crystal	symmetry	functional	result
C7H7BrSe	Pna21	r2SCAN+rVV10	electron mass (along a) 2.3 m_e; electron mass (along b) 3.1 m_e; electron mass (along c) 14 m_e
LiRaPO4	P31c	DFT (r2SCAN)	nearest neighbours (P–O) 1.54 Å; nearest neighbours (Li–O) 1.92 Å; nearest neighbours (Ra–O) 2.85 Å
CsHgVCl6	C2	r2SCAN+U+rVV10	formation energy -1.42 eV per atom
SrCuCrS3	P21/m	DFT (r2SCAN)	energy above hull 31 meV/atom; cohesive energy 4.32 eV/atom; density 4.33 g/cm³